Relaxed structures from a DFT study of interstitial H near the interface of orthorhombic Hf0.5Zr0.5O2(100) on amorphous Al2O3

They can include metastable forms and reference structures, such as a clean host or a free molecule. Learned potentials proposed many of the starting structures, and made any amorphous part.

A periodic cell (Al108HHf50O362Zr50, charge +1), relaxed in HSE06:
571
Lattice="11.3553 11.343 0 -11.2586 11.343 0 0 0 24.4208" pbc="T T T"
O -4.142 15.304 0.046
O 7.164 15.305 0.049
O -7.689 8.174 0.117
O 3.619 8.175 0.118
O -3.775 8.679 0.11
O 7.534 8.678 0.106
O -6.822 10.779 0.095
O 4.487 10.778 0.095
O -5.048 12.938 0.094
O 6.26 12.94 0.096
O 1.386 3.392 0.172
O -2.675 6.106 0.172
O 1.434 14.737 0.164
O -6.552 15.836 0.23
O 4.754 15.836 0.234
O -2.628 17.449 0.165
O -1.229 10.073 0.391
O 10.077 10.071 0.39
O -0.167 6.459 0.518
O -9.497 10.987 0.519
O 1.815 10.989 0.52
O -2.267 13.528 0.494
O 9.039 13.53 0.498
O -0.12 17.801 0.516
Zr -4.889 11.105 0.936
Zr 6.418 11.109 0.937
Zr 4.149 6.381 1.05
Zr -2.434 4.248 1.146
Zr -9.343 12.978 1.13
Zr 1.966 12.984 1.125
Zr -2.384 15.589 1.14
Zr 4.198 17.727 1.053
Zr -0.201 8.315 1.225
Zr -0.151 19.655 1.224
Hf 1.079 5.065 1.413
Hf 1.13 16.409 1.412
Hf -3.748 7.213 1.503
Hf -8.056 9.732 1.458
Hf 3.251 9.733 1.459
Hf -1.383 11.96 1.546
Hf 9.924 11.96 1.548
Hf -5.715 14.384 1.459
Hf 5.594 14.386 1.463
Hf -3.701 18.554 1.498
O -7.478 13.173 1.807
O 3.832 13.17 1.806
O -3.148 10.964 1.965
O 8.159 10.962 1.964
O -0.657 4.059 2.084
O 1.54 8.614 2.074
O -0.603 15.393 2.073
O 1.588 19.956 2.073
O -5.376 6.192 2.239
O 5.932 6.188 2.235
O -1.852 7.927 2.42
O -1.804 19.27 2.421
O 0.419 1.146 2.488
O 2.8 5.647 2.514
O -6.216 10.219 2.463
O 5.091 10.222 2.467
O 0.471 12.488 2.485
O 2.848 16.993 2.522
O -3.947 14.758 2.555
O 7.36 14.762 2.561
O -7.448 8.008 2.737
O 3.86 8.008 2.739
O -5.202 12.565 2.708
O 6.108 12.568 2.708
O 1.626 3.405 2.79
O -2.935 5.674 2.8
O 1.684 14.748 2.782
O -2.884 17.014 2.789
O -0.745 10.294 2.875
O -0.7 21.639 2.875
O 0.388 6.421 3.097
O -4.199 8.553 3.102
O 7.106 8.554 3.099
O -8.654 10.954 3.115
O 2.657 10.951 3.12
O 0.434 17.764 3.094
O -1.852 13.123 3.207
O 9.452 13.123 3.211
O -6.37 15.301 3.208
O 4.936 15.301 3.214
Zr -2.506 9.656 3.702
Zr 8.799 9.661 3.699
Zr -6.907 11.977 3.72
Zr 4.4 11.986 3.719
Zr -0.157 2.895 3.776
Zr 2.114 7.433 3.779
Zr -0.099 14.234 3.764
Zr -4.654 16.47 3.849
Zr 2.164 18.778 3.784
Zr -4.71 5.136 3.86
Hf 3.08 4.082 4.101
Hf -1.414 6.37 4.075
Hf -5.972 8.654 4.084
Hf 5.335 8.664 4.08
Hf -10.498 10.901 4.099
Hf 0.812 10.898 4.095
Hf -3.69 13.182 4.066
Hf 7.615 13.196 4.071
Hf 3.129 15.436 4.109
Hf -1.37 17.728 4.065
O -3.56 11.12 4.635
O 7.742 11.125 4.636
O -8.052 13.371 4.636
O 3.249 13.374 4.632
O -1.274 4.347 4.676
O -5.841 6.625 4.709
O 5.483 6.63 4.705
O 0.973 8.868 4.66
O -1.226 15.692 4.655
O 1.012 20.211 4.657
O 0.167 1.29 5.125
O 2.44 5.829 5.111
O -2.067 8.107 5.09
O -6.599 10.394 5.117
O 4.707 10.402 5.127
O 0.222 12.629 5.121
O 2.474 17.178 5.124
O -2.033 19.455 5.088
O -4.299 14.876 5.172
O 7.002 14.887 5.181
O 1.336 3.552 5.418
O -3.192 5.835 5.385
O -7.736 8.129 5.384
O 3.577 8.131 5.389
O -0.906 10.372 5.448
O -5.433 12.64 5.382
O 5.873 12.65 5.376
O 1.378 14.899 5.404
O -3.151 17.18 5.37
O -0.863 21.72 5.449
O -0.149 6.583 5.812
O -4.659 8.867 5.8
O 6.64 8.873 5.802
O -9.193 11.103 5.83
O 2.115 11.097 5.835
O -2.386 13.377 5.815
O 8.91 13.384 5.825
O -6.885 15.648 5.827
O 4.41 15.655 5.838
O -0.12 17.925 5.808
Zr -2.545 4.089 6.414
Zr 4.243 6.361 6.364
Zr -0.283 8.633 6.4
Zr -4.78 10.899 6.39
Zr 6.531 10.915 6.38
Zr -9.293 13.132 6.405
Zr 2.009 13.141 6.399
Zr -2.467 15.425 6.367
Zr 4.289 17.716 6.405
Zr -0.24 19.979 6.403
Hf 0.984 5.148 6.726
Hf -3.529 7.426 6.714
Hf -8.036 9.703 6.742
Hf 3.266 9.709 6.739
Hf -1.26 11.961 6.723
Hf 10.042 11.968 6.724
Hf -5.757 14.215 6.735
Hf 5.556 14.231 6.739
Hf 1.027 16.496 6.718
Hf -3.493 18.773 6.705
O -0.713 4.008 7.321
O -5.216 6.278 7.259
O 6.091 6.253 7.279
O 1.562 8.597 7.307
O -2.978 10.842 7.326
O 8.323 10.847 7.322
O -7.466 13.092 7.322
O 3.838 13.078 7.305
O -0.654 15.325 7.295
O 1.591 19.95 7.307
O 0.467 1.125 7.731
O 2.756 5.683 7.69
O 0.522 12.462 7.729
O -3.967 14.754 7.734
O 2.791 17.023 7.709
O -1.764 7.957 7.765
O -6.245 10.216 7.795
O 5.067 10.216 7.819
O 7.319 14.768 7.753
O -1.736 19.308 7.763
O -2.843 5.678 7.995
O 3.945 7.933 8.038
O -7.398 7.967 8.005
O -0.64 10.204 8.039
O -5.105 12.506 8.048
O 6.197 12.512 8.04
O -2.751 17.002 7.951
O -0.605 21.556 8.039
O 1.626 3.401 8.069
O 1.675 14.744 8.055
O 0.443 17.652 8.445
O 0.406 6.304 8.463
O -4.119 8.528 8.454
O 7.17 8.535 8.45
O -8.602 10.827 8.499
O 2.713 10.819 8.504
O -1.83 13.114 8.483
O 9.469 13.132 8.486
O 4.962 15.335 8.489
O -6.324 15.356 8.494
Zr -4.49 16.408 8.948
Zr -4.668 5.167 9.01
Zr 2.116 7.398 9.01
Zr 4.439 11.976 9.046
Zr -0.132 14.216 9.046
Zr 2.187 18.738 9.009
Zr -0.183 2.871 9.051
H 4.72 6.406 9.055
Zr -2.436 9.706 9.08
Zr 8.861 9.722 9.079
Zr -6.85 11.92 9.055
Hf -10.466 10.818 9.3
Hf 0.843 10.824 9.303
Hf 3.129 3.974 9.378
Hf -1.409 6.391 9.362
Hf -5.904 8.576 9.408
Hf 5.396 8.733 9.392
Hf -3.616 13.148 9.426
Hf 7.669 13.197 9.42
Hf 3.161 15.365 9.367
Hf -1.345 17.747 9.356
O -5.915 6.54 9.833
O 5.355 6.5 9.776
O 0.967 8.819 9.939
O 0.994 20.156 9.927
O -1.189 4.378 10.038
O -3.571 11.153 9.993
O 7.717 11.172 9.979
O -8.032 13.306 9.97
O 3.258 13.334 9.956
O -1.183 15.719 9.991
O 2.554 5.75 10.21
O 2.511 17.088 10.241
O 0.221 1.202 10.296
O 0.27 12.545 10.29
O -4.174 14.908 10.312
O 7.107 14.945 10.331
O -1.987 8.118 10.421
O -1.955 19.465 10.418
O -3.222 5.891 10.548
O -6.549 10.335 10.51
O 4.749 10.39 10.512
O -3.214 17.234 10.508
O -0.977 10.437 10.638
O 10.318 10.441 10.635
O 1.338 3.495 10.736
O -7.766 8.066 10.664
O 3.591 8.07 10.668
O -5.499 12.687 10.736
O 5.808 12.716 10.731
O 1.361 14.836 10.723
O -4.516 8.894 11.012
O 6.772 8.91 10.988
O -0.161 6.618 11.181
O -9.187 10.925 11.197
O 2.124 10.937 11.2
O -2.343 13.359 11.17
O 8.947 13.365 11.17
O 4.425 15.585 11.235
O -0.134 17.959 11.174
O -6.875 15.575 11.254
Zr -9.383 12.896 11.542
Zr 1.919 12.913 11.536
Zr -2.627 15.498 11.649
Zr 4.157 17.627 11.641
Zr -2.697 4.161 11.66
Zr 4.047 6.261 11.696
Zr -0.24 8.759 11.661
Zr -4.79 10.852 11.718
Zr 6.523 10.88 11.715
Zr -0.193 20.106 11.654
Hf 0.74 5.024 11.915
Hf 0.85 16.404 11.899
Hf -3.389 18.766 11.946
Hf -3.427 7.419 11.97
Hf -7.914 9.537 12.123
Hf 3.382 9.54 12.119
Hf -1.249 11.95 12.194
Hf 10.054 11.956 12.186
Hf 5.358 14.079 12.249
O -5.401 6.844 12.345
O 5.884 6.853 12.283
Hf -5.951 14.054 12.255
O -0.887 4.113 12.697
O 2.302 5.927 12.728
O -2.862 10.682 12.723
O 8.436 10.682 12.712
O -0.812 15.471 12.655
O 2.407 17.276 12.731
O 1.513 8.537 12.793
O -7.859 13.311 12.793
O 3.452 13.324 12.777
O 1.554 19.881 12.79
O 0.381 1.647 12.931
O 0.432 12.99 12.932
O -4.16 14.713 12.95
O 7.148 14.711 12.969
O -3.005 5.705 13.102
O -1.626 8.085 13.134
O -0.18 10.352 13.119
O -2.962 17.053 13.069
O -1.586 19.43 13.122
O -0.137 21.699 13.112
O -6.102 9.791 13.18
O 5.197 9.768 13.164
O -5.16 12.245 13.229
O 6.133 12.243 13.228
O -7.49 7.708 13.433
O 3.803 7.671 13.44
O -3.918 8.259 13.834
O 7.38 8.254 13.806
O -1.882 1.951 13.924
O 1.346 3.876 13.916
Al -5.678 7.802 13.896
Al 5.619 7.808 13.867
O -8.436 10.438 13.907
O 2.874 10.43 13.912
O -1.833 13.316 13.907
Al -0.297 14.33 13.948
O 1.407 15.224 13.906
Al -0.349 2.964 13.976
Al 2.087 7.155 14.065
Al -2.637 9.508 14.094
Al 8.667 9.502 14.081
O -6.867 15.146 14.146
O 4.453 15.144 14.144
Al 2.159 18.507 14.051
Al 2.868 2.907 14.209
Al 1.202 9.915 14.209
Al 2.925 14.253 14.2
Al 1.248 21.258 14.202
Al -3.345 14.067 14.358
Al 7.97 14.067 14.372
O 0.298 6.371 14.483
O 0.359 17.718 14.458
Al -3.582 17.09 14.728
Al -1.078 18.705 14.734
Al -3.627 5.74 14.757
O -5.38 6.081 14.795
O 5.921 6.082 14.758
Al -1.135 7.362 14.752
Al -4.862 11.669 14.86
Al 6.443 11.671 14.858
Al -7.099 9.944 15.021
Al 4.209 9.939 15.025
Al 4.466 5.184 15.203
Al 4.517 16.521 15.207
O 1.575 8.425 15.297
O -3.532 10.549 15.278
O 7.768 10.54 15.265
O 1.629 19.768 15.292
O -3.208 4.137 15.421
Al 0.953 4.961 15.419
O 2.744 5.814 15.35
O -1.275 9.06 15.406
O -3.167 15.49 15.396
Al 1.01 16.314 15.404
O 2.8 17.161 15.351
O -1.225 20.4 15.392
O -6.035 8.526 15.494
O 5.272 8.52 15.48
O -4.262 13.156 15.498
O 7.045 13.153 15.502
O -0.506 3.858 15.609
O -10.537 10.975 15.641
O 0.776 10.976 15.646
O -8.955 13.46 15.571
O 2.372 13.456 15.561
O -0.459 15.221 15.583
O -2.395 6.608 15.739
O -2.344 17.949 15.714
O -6.251 11.32 15.815
O 5.056 11.315 15.813
O -8.073 9.93 16.537
O 3.236 9.925 16.539
Al -9.62 12.245 16.525
Al 1.702 12.247 16.518
Al -0.295 9.968 16.596
Al -1.898 15.338 16.647
Al -0.25 21.307 16.589
Al -1.943 3.977 16.677
O 4.439 4.905 16.953
Al -5.189 8.149 17.005
Al 6.115 8.146 16.993
Al 2.201 8.635 16.961
Al -3.099 10.304 16.974
Al 8.203 10.299 16.962
O 4.485 16.24 16.957
Al 2.25 19.98 16.956
O 1.161 5.233 17.232
Al -3.933 13.335 17.194
Al 7.369 13.331 17.199
O 1.207 16.579 17.222
O -2.237 2.318 17.298
O -3.454 8.63 17.338
O 7.851 8.623 17.322
O -2.182 13.677 17.268
O -4.663 6.461 17.432
O -1.496 10.908 17.448
O 9.803 10.894 17.441
O -4.615 17.801 17.414
Al 2.914 5.66 17.493
Al -6.977 10.999 17.503
Al 4.333 10.995 17.503
Al 2.961 17.004 17.488
Al -2.756 6.88 17.683
Al -2.709 18.223 17.669
O 0.45 1.367 17.771
O 3.084 7.38 17.776
O 0.709 9.168 17.817
O -3.956 11.645 17.764
O 7.338 11.634 17.754
O 0.515 12.728 17.758
O 3.129 18.723 17.777
O 0.755 20.509 17.811
O -5.966 9.419 17.932
O 5.345 9.416 17.926
O -8.481 11.977 17.861
O 2.832 11.974 17.86
O -4.817 14.574 17.888
O 6.487 14.571 17.896
Al -5.324 16.207 17.909
Al 5.979 16.206 17.915
O -2.324 5.079 17.996
O -2.281 16.425 17.979
Al 10.139 12.524 18.236
Al -1.151 12.553 18.196
O -0.984 7.152 18.268
O -0.939 18.493 18.259
Al 0.207 5.854 18.604
Al 0.253 17.194 18.596
O -6.207 11.642 19.008
O 5.1 11.634 19.012
Al -9.628 12.424 19.184
Al 1.682 12.421 19.182
O 3.099 5.343 19.308
Al 0.038 8.338 19.315
O 3.142 16.684 19.306
Al 0.083 19.678 19.308
O 1.21 7.001 19.491
Al -4.379 11.448 19.476
Al 6.932 11.449 19.469
O 1.251 18.34 19.491
Al -6.319 9.217 19.616
Al 4.995 9.221 19.613
O -3.333 6.807 19.727
O -5.407 16.287 19.673
O 5.895 16.285 19.68
O -3.285 18.148 19.72
O -1.127 2.113 19.787
O 1.662 2.839 19.754
O -0.464 4.732 19.782
Al 3.051 7.245 19.767
O -8.096 9.198 19.843
O 3.217 9.201 19.842
O -1.088 13.44 19.769
O 1.708 14.178 19.753
O -0.423 16.065 19.766
Al 3.094 18.585 19.766
O -6.326 7.478 19.872
O 4.986 7.482 19.87
Al -2.275 5.137 19.964
O -10.788 11.183 19.993
O 0.519 11.181 19.989
O 8.817 11.519 20.011
Al -2.23 16.478 19.954
O -1.479 8.902 20.148
O -2.519 11.503 20.058
O -1.435 20.245 20.141
Al 3.084 15.219 20.248
O -3.201 3.702 20.322
Al 3.038 3.878 20.251
Al -5.008 6.461 20.349
Al 6.3 6.462 20.347
O -6.824 14.178 20.334
O 4.483 14.174 20.333
O -3.15 15.039 20.314
Al 0.07 3.198 20.419
O -4.91 10.016 20.364
O 6.409 10.018 20.362
Al -6.827 12.422 20.448
Al 4.478 12.419 20.449
O -4.472 12.978 20.365
O 6.846 12.973 20.365
Al 0.109 14.531 20.406
O -8.506 11.883 20.516
O 2.8 11.883 20.515
Al -4.999 14.725 20.471
Al 6.308 14.723 20.474
Al -2.682 13.309 20.641
Al 8.633 13.321 20.643
Al -1.074 10.594 20.669
Al 10.238 10.588 20.668
Al -9.259 10.236 20.753
Al 2.049 10.236 20.753
O 0.823 8.936 20.979
O 0.865 20.28 20.976
Al -2.406 7.697 21.149
Al -2.358 19.038 21.145
O -1.992 5.994 21.572
O -1.942 17.334 21.562
O 3.034 7.17 21.81
O 3.078 18.513 21.811
O 2.497 4.292 21.941
O 2.545 15.632 21.939
O -3.567 8.713 22.043
O 7.741 8.712 22.04
O -6.267 11.642 21.971
O 5.04 11.641 21.97
O 0.201 2.757 22.128
O -4.893 6.261 22.086
Al -4.997 10.297 22.114
Al 6.311 10.297 22.113
O 0.243 14.094 22.118
O -4.843 17.604 22.084
O -5.043 14.874 22.284
O 6.263 14.871 22.287
Al 0.265 8.114 22.416
O -8.528 10.091 22.423
O 2.78 10.091 22.423
O -1.022 10.559 22.422
O 10.277 10.561 22.42
O -2.539 13.409 22.41
O 8.771 13.408 22.413
O 0.512 17.694 22.449
Al 0.315 19.452 22.412
O 0.463 6.357 22.451
Al 2.122 5.902 22.648
O -6.014 8.891 22.567
O 5.294 8.891 22.564
Al 2.171 17.241 22.649
Al -7.717 8.548 22.807
Al 3.591 8.549 22.807
Al 1.777 2.976 22.92
O -1.445 7.984 22.908
Al 1.82 14.316 22.912
O -1.396 19.324 22.9
Al -4.716 7.783 23.118
Al 6.592 7.783 23.115
Al -7.627 11.479 23.109
Al 3.68 11.479 23.11
Al -1.249 6.001 23.296
Al -1.202 17.342 23.289
Al -1.131 2.468 23.427
Al -2.465 9.578 23.411
Al 8.842 9.576 23.409
O -3.891 10.863 23.401
O 7.416 10.863 23.4
O -8.538 12.941 23.396
O 2.768 12.941 23.392
Al -3.988 13.847 23.381
Al -1.085 13.809 23.423
Al 7.322 13.848 23.385
Al -5.202 16.331 23.409
Al 6.103 16.33 23.412
O -1.269 4.225 23.784
O 0.808 8.937 23.839
Al 0.238 10.674 23.823
O -1.222 15.567 23.777
O 0.854 20.279 23.836
Al 0.283 22.016 23.823
O -0.172 1.088 24.233
O -0.12 12.433 24.231
O -5.38 6.685 24.343
O 5.928 6.686 24.34
O 2.427 5.827 24.374
O 2.477 17.17 24.376
